Calculated properties

Within PBEsol ΔSCF on r²SCAN+rVV10 geometries, a surface Hf atom (bonded to 6 O, and to N of the adsorbate; 1.8 Å below the adsorbate-free surface's top heavy atom) beside the adsorbed product of the step O-Hf(NEtMe)3* → O-HfH(NEtMe)2* + MeN=CHMe (earlier: Hf(NEtMe)4 binds at O-H and loses NEtMe as HNEtMe) on hydroxyl-covered monoclinic HfO2(-111) with OH densities of 2.3 nm⁻² (terminal) and 2.3 nm⁻² (bridging) (at a coverage of 0.76/nm²) (remark: its lab check passed, but had no case like this; its calibration, in a metal, may not carry over; the product may have lower forms; less sure for a transition metal in a compound) is found to have a Hf 4f7/2 BE (vs. E_vac of the adsorbate-free surface, one-point calibration to experiment) of 20.98 eV.